DFT results

The (010) surface of YZrSe3 in P21/m (5.7 Å film) was studied in DFT-r2SCAN, where its E_vac − EF equals 4.29 eV.